Calculated properties

- wurtzite AlN (P63mc), Ge on Al's site next to Ge on Al's site, charge -1, spin 1/2, about Cs symmetry, nucleus: Al with 4 N at 1.85 to 1.89 Å, 5.0 Å from the atom with the most spin: DD-PBE0 on HSE06 geometries (remark: this charge is never the stable one) quadrupole coupling eQVzz/h of ²⁷Al 1.46 MHz, net spin on the atom (in its Voronoi cell) 0.003 electrons